Simulation summary

* reaction Ru(C2H5)Cp(CO)2* → Ru(cyclo[CCHCHCHCH])(C2H5)(CO)2* + H* on Ru(0001) precovered with 10.1 H per nm², 1.59 nm² cell: RPBE//rev-vdW-DF2 (remark: the search may have missed a lower arrangement of the layer) intrinsic activation energy of the surface step, from the adsorbed reactant 0.76 eV, transition-state energy relative to the gas-phase reactant 0.79 eV, ΔE_a,app (covered − clean), with gas-phase reference states 0.65 eV
* β-Ga2O3 (C2/m) with Ge on 8.33% of the Ga sites (3.2×10²¹ cm⁻³), periodic array of neutral dopants, site beside 4 O, at the undoped r2SCAN lattice, site symmetry m, no spin-orbit coupling: HSE06 on r2SCAN geometries (remark: not checked against measurements; another form is close in energy, and other methods may prefer it; the Fermi level is uncertain) E_F − E_C 1.979 eV
* Mo(CH3C(CH2)(CH3)N)((CH3)3CN)(N(CH3)2)2 adsorbed on Mo/N-terminated β-Mo2N(001): optB88-vdW//rev-vdW-DF2 (remark: the same calculation in rev-vdW-DF2 missed its lab check) formation energy taking Mo(s), CH4(g), NH3(g) and H2(g) as the reference states 4.82 eV
* a-InGaZnO4 (cooling rate 3 K/ps), O atom (neighbours Ga at 1.83 Å (which has 4 O), Zn at 1.91 Å (5 O), In at 2.14 Å (5 O)), defect-free, quenched sample 1, 1 eV broadening, energy scale calibrated to ZnO's measured peak: r2SCAN with half a core hole (remark: not checked against measurements; a learned potential made the glass) O K-edge XAS peak cross-section (1st of 4 peaks) 1.07 Mb, absolute height of the 2nd of 4 peaks in the oxygen K-edge absorption spectrum 0.97 Mb, peak absorption cross section σ_peak at the oxygen K edge (3rd peak out of 4) 0.47 Mb, oxygen K-edge X-ray absorption cross section at peak 4 of 4 0.50 Mb
* sapphire (alumina), Al-site C (CAl), charge +2, spin 1/2, about C1 symmetry: DD-PBE0 on HSE06 geometries N↑ − N↓ summed over all Al atoms -0.02 electrons, N↑ − N↓ summed over all C atoms 0.00 electrons, N↑ − N↓ summed over all O atoms 1.02 electrons
* 180° domain wall on (010) in polar orthorhombic (Pca21) HfO2, with the tetragonal pattern reversed and the polar layers shifted by half a cell, strained across the polar axis by 0% along a and -3% along b: HSE06 on r2SCAN+rVV10 geometries (remark: not checked against measurements; a lower form on the path isn't counted) domain wall energy per unit area 341.6 mJ/m², coherent domain-wall motion barrier per step, with O kept in its cation tetrahedron 577.2 mJ/m²
* abstraction SiH4(g) + O(g) → SiH3(g) + OH(g): CCSD(T)//ωB97X-D3(BJ) (remark: the same calculation in ωB97M-V missed its lab check on activation energies; a structure keeps a stray imaginary mode) transition-state enthalpy relative to the separated reactants at 298 K for the triplet pathway 17.2 kJ mol⁻¹
* Be-doped m-Hf0.5Zr0.5O2 (P21/c), 3.12 cat% Be, with 1.56% compensating O vacancies, clamped to the polar phase's (111) plane at 0% biaxial strain, in its own lowest orientation, one quasi-random Zr16Hf15BeO63 cell: PBEsol (remark: not checked against measurements; the monoclinic phase is strongly distorted) mean static relative permittivity at constant strain 26.1, static permittivity normal to the film at fixed strain, with its long axis at about 55° to the film's normal, its twofold axis at about 55° to the film's normal and the normal within its acute angle 23.3, orientationally averaged ε_∞ 5.05, smallest principal component of the clamped static dielectric tensor 17.6, middle principal static relative permittivity at fixed strain 24.2, highest principal static k value at fixed strain 36.5
* intermediate in the aqueous cleavage of the Si-O bond of Si(OCH3)2(CH2OC(O)(CH2CH2CH3))-OCH3 by OH⁻, 3 further explicit waters, etchant at 1 mol/L, associative path; at this point: adduct: B3LYP-D4/C-PCM interatomic distance r(Si-O) for the bond to the departing group 1.769 Å
* hexagonal silicon nitride [P63/m], β-Si3N4-type structure, in uniaxial strain normal to (0001), lateral lattice held: PBEsol tensile Cauchy stress σ at a strain of 36% 56.8 GPa
* clean Cu(111), surface Cu atom (bonded to 9 Cu, and to Br of the adsorbate; level with the adsorbate-free surface's top heavy atom; one of 10 alike) beside reacted GeBr4 (split into Br2Ge (on Cu) and 2 × Br (on Cu)), coverage 1.14 per nm²: r2SCAN on r2SCAN+rVV10 geometries (remark: other products may be lower) ground-state q_Bader(Cu) 0.06 e, Cu Bader charge (core-hole state, incl. hole charge) 0.55 e, highest minus lowest initial-state Cu 2p3/2 core-level shift (CLS) among like atoms 0.10 eV
* H-covered Si(111) with one adatom bound to each topmost Si, etch step (*Si)GeH3 + H2O(g) → *SiH + GeH3(OH)(g) (H2O breaking the last Ge-Si back bond), 1.15 nm² cell: HSE06-D3(BJ)//r2SCAN+rVV10 with a CCSD(T) cluster correction (remark: r2SCAN+rVV10 missed its lab check on barriers) reaction barrier measured from the adsorbed initial state 2.05 eV, transition-state energy relative to the separated reactants 1.94 eV, energy barrier for the back reaction from the adsorbed product complex 1.74 eV, overall energy barrier (largest increase from any state to a subsequent one, including desorption) 2.05 eV